Calculated properties

DD-PBE0 on HSE06 geometries predicts that the complex formed by Si on the Zr site and Ca on the Zr site (Si_Zr–Ca_Zr) in monoclinic zirconia (space group P2_1/c) (charge -1, spin 1/2, about C1 symmetry, nucleus: Zr with 7 O at 2.03 to 2.24 Å, 2.22 Å from the atom with the most spin) (remark: this charge is never the stable one) has an e²qQ/h (⁹¹Zr) of 28.1 MHz and a local spin population from Voronoi analysis of -0.007 electrons. DFT-HSE06 gives the complex formed by an O monovacancy and W on the Hf site (V_O–W_Hf) in HZO (space group Pc) (polar orthorhombic phase, Hf and Zr in alternate (001) planes, charge -1, spin 1/2, on the O site with 1 Hf and 2 Zr at a mean 2.11 Å, about C1 symmetry, nucleus: Zr with 6 O at 2.15 to 2.40 Å and 1 W at 2.81 Å, 2.81 Å from the atom with the most spin) (remark: not checked against measurements; this charge is never the stable one; the ground state is unsure) an e²qQ/h (⁹¹Zr) of -47.7 MHz and a nuclear quadrupole coupling asymmetry η of 0.82.